Cu3Al(001) contact on IrF3(0001)
functional: r2SCAN+rVV10 with HSE06 band edges
remark: this method failed a lab check: a barrier's change between two metals on one substrate
n-type Schottky barrier height: 1.73 eV
p-type Schottky barrier height: 1.50 eV

Ta(100) contact on InGaO3(10-12)
functional: r2SCAN+rVV10 with HSE06 band edges
remark: this method failed a lab check: a barrier's change between two metals on one substrate
n-type Schottky barrier height: -0.219 eV
p-type Schottky barrier height: 3.52 eV

MoSi2(001) contact on Ca3SiO(100), lattice match 2
functional: r2SCAN+rVV10 with HSE06 band edges
remark: this method failed a lab check: a barrier's change between two metals on one substrate
n-type Schottky barrier height: 0.472 eV
p-type Schottky barrier height: 0.0819 eV

Pd(111)–β-gallia-type Al2O3(100) interface
functional: r2SCAN+rVV10 with HSE06 band edges
n-type Schottky barrier height: 3.28 eV

Mg(0001) contact on NaScO2(0001)
functional: r2SCAN+rVV10 with HSE06 band edges
remark: this method failed a lab check: a barrier's change between two metals on one substrate
n-type Schottky barrier height: 4.99 eV
p-type Schottky barrier height: 0.796 eV

Rh2Si on GaAs(001)
functional: r2SCAN with HSE06 band edges
remark: this method failed a lab check: a barrier's change between two contacts on one III–V crystal; this method failed a lab check: a barrier's change between two nitrides or other such compounds on Si or Ge
n-type Schottky barrier height: 0.769 eV
p-type Schottky barrier height: 0.456 eV

LaSe(100) contact on HgCdTe2(001) [zincblende (100)]
functional: r2SCAN+rVV10 with HSE06 band edges
remark: this method failed a lab check: a barrier's change between two metals on one substrate
n-type Schottky barrier height: -0.579 eV
p-type Schottky barrier height: 1.01 eV

Ti5Si4(100) contact on YPO4(100)
functional: r2SCAN+rVV10 with HSE06 band edges
remark: this method failed a lab check: a barrier's change between two metals on one substrate
n-type Schottky barrier height: 2.72 eV
p-type Schottky barrier height: 5.15 eV

Al(110) contact on LuNbO4(010)
functional: r2SCAN+rVV10 with HSE06 band edges
remark: this method failed a lab check: a barrier's change between two metals on one substrate
n-type Schottky barrier height: 0.556 eV
p-type Schottky barrier height: 4.65 eV

Ir(111)/ML SnSe2 junction
functional: r2SCAN+rVV10 with HSE06 band edges
remark: the sheet didn't stay whole; this method failed a lab check: a barrier's change between two contacts, against spectra
n-type Schottky barrier height: 0.465 eV
p-type Schottky barrier height: 0.970 eV

Ag(100) contact on NaTlO2(10-14)
functional: r2SCAN+rVV10 with HSE06 band edges
remark: this method failed a lab check: a barrier's change between two metals on one substrate
n-type Schottky barrier height: -0.256 eV
p-type Schottky barrier height: 2.08 eV

K(111) contact on HfSe2(0001)
functional: r2SCAN+rVV10 with HSE06 band edges
remark: this method failed a lab check: a barrier's change between two metals on one substrate
n-type Schottky barrier height: 0.157 eV
p-type Schottky barrier height: 0.842 eV

Co2MnSi(211) contact on As2Te3(100)
functional: r2SCAN+rVV10 with HSE06 band edges
remark: this method failed a lab check: a barrier's change between two metals on one substrate
n-type Schottky barrier height: 0.392 eV
p-type Schottky barrier height: 0.273 eV

Pnma HfSi(001) on P42/mnm ZnF2(100)
functional: r2SCAN+rVV10 with HSE06 band edges
remark: this method failed a lab check: a barrier's change between two metals on one substrate
n-type Schottky barrier height: 0.804 eV
p-type Schottky barrier height: 5.35 eV

PtTe2(0001) contact on Ta3N5(001)
functional: r2SCAN+rVV10 with HSE06 band edges
remark: this method failed a lab check: a barrier's change between two metals on one substrate
n-type Schottky barrier height: 1.53 eV
p-type Schottky barrier height: 0.710 eV

Ga on Ga2AsP(110)
functional: r2SCAN with HSE06 band edges
remark: this method failed a lab check: a barrier's change between two contacts on one III–V crystal; this method failed a lab check: a barrier's change between two nitrides or other such compounds on Si or Ge
n-type Schottky barrier height: 1.25 eV
p-type Schottky barrier height: 0.562 eV

TiAl(101)–Sc2O3(110) interface
functional: r2SCAN+rVV10 with HSE06 band edges
n-type Schottky barrier height: 1.17 eV

VN(100) contact on SrMg2N2(10-11)
functional: r2SCAN+rVV10 with HSE06 band edges
remark: this method failed a lab check: a barrier's change between two metals on one substrate
n-type Schottky barrier height: 1.31 eV
p-type Schottky barrier height: 1.64 eV

I4/mcm Ta2Ni(101) on R-3m MgCN2(01-12)
functional: r2SCAN+rVV10 with HSE06 band edges
remark: this method failed a lab check: a barrier's change between two metals on one substrate
n-type Schottky barrier height: 1.72 eV
p-type Schottky barrier height: 3.30 eV

Mo on SiGe(110)
functional: r2SCAN with HSE06 band edges
n-type Schottky barrier height: 0.719 eV
p-type Schottky barrier height: 0.315 eV

Pt(111)–Sr-terminated SrZrO3(101) interface
functional: r2SCAN+rVV10 with HSE06 band edges
n-type Schottky barrier height: 2.51 eV

Au(111) contact on Ca2ZnN2(110), lattice match 2
functional: r2SCAN+rVV10 with HSE06 band edges
remark: this method failed a lab check: a barrier's change between two metals on one substrate
n-type Schottky barrier height: 0.578 eV
p-type Schottky barrier height: 1.02 eV

Y/Ga2AsP(001) stack
functional: r2SCAN with HSE06 band edges
remark: this method failed a lab check: a barrier's change between two contacts on one III–V crystal; this method failed a lab check: a barrier's change between two nitrides or other such compounds on Si or Ge
n-type Schottky barrier height: 0.574 eV
p-type Schottky barrier height: 1.23 eV

Lu(10-11) contact on Rb2O(100), lattice match 4
functional: r2SCAN+rVV10 with HSE06 band edges
remark: this method failed a lab check: a barrier's change between two metals on one substrate
n-type Schottky barrier height: 2.10 eV
p-type Schottky barrier height: 0.646 eV

Sb(01-12)/ML WSe2 junction
functional: r2SCAN+rVV10 with HSE06 band edges
remark: this method failed a lab check: a barrier's change between two contacts, against spectra
n-type Schottky barrier height: 0.724 eV
p-type Schottky barrier height: 1.03 eV

Er3Si5/ZnS(110) stack
functional: r2SCAN with HSE06 band edges
remark: this method failed a lab check: a barrier's change between two contacts on one III–V crystal; this method failed a lab check: a barrier's change between two nitrides or other such compounds on Si or Ge; 4f levels left out
n-type Schottky barrier height: 1.15 eV
p-type Schottky barrier height: 2.21 eV

Ag/AlP(110) stack
functional: r2SCAN with HSE06 band edges
remark: this method failed a lab check: a barrier's change between two contacts on one III–V crystal; this method failed a lab check: a barrier's change between two nitrides or other such compounds on Si or Ge
n-type Schottky barrier height: 0.882 eV
p-type Schottky barrier height: 1.38 eV

cubic NbN(100) contact on InGaP2(112) [zincblende (110)]
functional: r2SCAN+rVV10 with HSE06 band edges
remark: this method failed a lab check: a barrier's change between two metals on one substrate
n-type Schottky barrier height: 1.08 eV
p-type Schottky barrier height: 0.701 eV

Sn/Si(111) stack
functional: r2SCAN with HSE06 band edges
n-type Schottky barrier height: 0.683 eV
p-type Schottky barrier height: 0.436 eV
experiment: Sn on Si: Schottky barrier for electrons = 0.58 eV (100 to 200 K, n-type, polycrystalline contact, (111) and (100) faces, C-V)

W(110) on SrF2(111) (fluorite structure)
functional: r2SCAN+rVV10 with HSE06 band edges
n-type Schottky barrier height: 3.06 eV

Nb3Te4(10-10) contact on GdAlO3(001)
functional: r2SCAN+rVV10 with HSE06 band edges
remark: this method failed a lab check: a barrier's change between two metals on one substrate; 4f levels left out
n-type Schottky barrier height: 3.03 eV
p-type Schottky barrier height: 3.80 eV

hexagonal C(0001) contact on LiC(101)
functional: r2SCAN+rVV10 with HSE06 band edges
remark: this method failed a lab check: a barrier's change between two metals on one substrate
n-type Schottky barrier height: 2.74 eV
p-type Schottky barrier height: 1.91 eV